DFT results

With r2SCAN on r2SCAN+rVV10 geometries, we obtain for a freestanding HfO2 membrane with (100) faces and 8 cation layers, derived from the tetragonal P42/nmc polymorph (indexed on a 3.6 × 3.6 × 5.2 Å cell, with 3 × (O replaced by 2 F) on each face per 37 Å² cell) (remark: not checked against measurements; it may have no barrier to the lower form; only metastable) a surface energy (mean of both faces, relative to the crystal and free HF and H2O at 0 K) of -0.95 J/m², an energy relative to the bulk monoclinic (P21/c) phase and free HF and H2O at 0 K of -124.0 meV per cation and a magnitude of the difference between its faces' vacuum levels of 0.18 eV.
Calculations on a freestanding (010)-oriented Hf0.5Zr0.5O2 thin film 6 cation layers thick, cut from the ferroelectric orthorhombic Pca2_1 phase (polar axis c, Hf and Zr in alternate planes, with 3 H2O taken up on each face per 27 Å² cell) with one-shot HSE06 on r2SCAN+rVV10 orbitals and geometries (remark: the same calculation in r2SCAN+rVV10 missed its lab check) yield a surface energy (mean of both faces, relative to the crystal and free H2O at 0 K) of -0.27 J/m² and an energy change from the bare film (per H2O taken up, negative if favorable) of -1.160 eV.
With one-shot HSE06 on r2SCAN+rVV10 orbitals and geometries, we obtain for a freestanding (010)-oriented ZrO2 thin film 6 cation layers thick, cut from the ferroelectric orthorhombic Pca2_1 phase (polar axis c, with 1 × (O added as a peroxide) on each face per 27 Å² cell) (remark: not checked against measurements) a surface energy (mean of both faces, relative to the crystal and free O2 at 0 K) of 1.91 J/m², an energy relative to the bulk monoclinic (P21/c) phase and free O2 at 0 K of 594.0 meV per cation, an energy of the crystal that it was cut from relative to the bulk monoclinic (P21/c) phase of 62.4 meV per cation, an energy change from the bare film (per O added as a peroxide, taking up O2, negative if favorable) of 0.264 eV and a change in ionisation energy from the bare film (from the bulk band edge, mean of both faces) of 0.03 eV.